hydroxylated h-La2O3(0001) with 10.0 OH nm⁻², surface O atom (bonded to H and 2 La; accepting an H bond from N; 0.1 Å above the adsorbate-free surface's top heavy atom) beside intact adsorbed aniline, coverage 0.83 per nm² by r2SCAN on r2SCAN+rVV10 geometries (remark: one of several forms of this termination; the surface is metastable, as it has a lower form; a bond of the surface opens; a little less sure, as it converged slowly) -> final-state Bader charge of O, including the core-hole charge -0.82 e
α-cristobalite SiO2(101) with 4.9 single silanols per nm², surface O atom (bonded to H and Si, and to Ga of the adsorbate; donating an H bond to O; 0.3 Å below the adsorbate-free surface's top heavy atom) beside intact adsorbed GaMe2Cl, coverage 0.61 per nm² by r2SCAN on r2SCAN+rVV10 geometries -> ground-state partial charge on O from Bader analysis -1.49 e, final-state Bader charge of O, including the core-hole charge -0.91 e
monoclinic hafnia (space group P21/c), Al-Y pair (Al_Hf–Y_Hf), charge -2 by r²SCAN -> Bader effective charge of an individual O atom at a distance of 3.0 Å from the defect center -1.36 e, net Bader charge of one oxygen atom located 3.1 Å from the center of the defect, for the lower-valued of 2 kinds of site there -1.42 e, average Bader charge of 2 O atoms 3.1 Å from the defect center (higher-valued of 2 types at that distance) -1.31 e, Bader effective charge of an individual O atom at a distance of 3.3 Å from the defect center -1.30 e, Bader effective charge of an individual O atom at a distance of 3.5 Å from the defect center -1.43 e, avg. Bader charge (2 O sites, 3.9 Å from defect center) -1.39 e
monoclinic zirconium dioxide, Sr-Ta pair (Sr_Zr–Ta_Zr), charge -1 by r²SCAN -> Bader effective charge of an individual O atom at a distance of 4.1 Å from the defect center -1.35 e, avg. Bader charge (3 Zr sites, 4.5 Å from defect center) 2.65 e, Bader effective charge of an individual O atom at a distance of 5.8 Å from the defect center -1.29 e